Simulation summary

formula	system	functional	minimum Wiberg bond index between Au and the ligand's amino N	largest Au–N(amine) Wiberg bond index of the ligand
[Au(NH₂OH)₂]⁺ cation in water	linear, singlet, ligand bound by 2 amine N, protonated at O on N ×2; ligand, in any protonation state: hydroxylamine	ωB97M-V/SMD//B3LYP-D4 with no outer waters	0.40	0.41